crystal & symmetry & case & functional & remark & total magnetization of the cell [μB] & max. atomic spin moment m$_{s}$ [μB] \\
\hline
hexagonal YGaO$_{3}$ & P6$_{3}$cm, #185 & Ga-site Mn, 1 in every 6 substituted & DFT (LDA) & - & 4 & 3.803 \\
InAlB2N4 & Pm & neutral B vacancy (site 1 of 2), 32-atom cell & DFT (LDA) & doubtful: the moment doesn't fit the electron count, so bands are partly filled on this k-mesh & 2.817 & 0.582 \\
Sn6SiO8 & I-4m2 & Ti substituting for Sn, 1 in 12 & DFT-r2SCAN & doubtful: the moment doesn't fit the electron count, so bands are partly filled on this k-mesh & 1.333 & 0.566 \\
wolframite-type scandium tantalate & - & Ta-site Hf, 1 in every 4 substituted & BEEF-vdW & - & 1 & 0.121 \\